Calculated properties

[ωB97M-V/SMD//B3LYP-D4] aqueous acid attack by H3O⁺ on cluster-modeled Al2O3 (AlF2(H2O)-OAl(OH)2(H2O)) with hydrolytic Al-O bond rupture, microsolvated by 3 additional H2O, c(etchant) = 1 mol/L, bond hydrolysis (remark: this method missed its lab check; the change with temperature is unreliable; the metal has fewer neighbors than in many solids, so may react far more easily than its film; the metal may hold too few waters; ωB97M-V's barriers on metals are below measured ones; forms with a further bridge, which can be much lower, were left out): Gibbs energy barrier at 80 °C (largest rise from the reactants or any minimum reached first) = 42.4 kJ/mol, log10 of the Eyring rate per bond in s⁻¹ (80 °C, 1 mol/L of etchant) = 6.6, Gibbs energy barrier at 160 °C (largest rise from the reactants or any minimum reached first) = 43.0 kJ/mol, log10 of the Eyring rate per bond in s⁻¹ (160 °C, 1 mol/L of etchant) = 7.8